Calculated properties

Task: estimate the DFT-PBE result for Ca$_3$NAs in Pm$\bar{3}$m, cubic.
Answer: G$_{VRH}$ 51.82 GPa, Young's modulus E in the Hill approximation 121.0 GPa, second-order elastic constant C$_{11}$ 138.2 GPa, second-order elastic constant C$_{12}$ 22.03 GPa and second-order elastic constant C$_{44}$ 48.02 GPa

Q: What does DFT-PBE give for ordered Mg$_2$Si$_{0.5}$Ge$_{0.5}$ in R$\bar{3}$m, rhombohedral (biaxially strained by +1.6% in the (0001) plane ({111} in cubic notation))?
A: The calculated highest occupied to lowest unoccupied eigenvalue gap is 0.088 eV.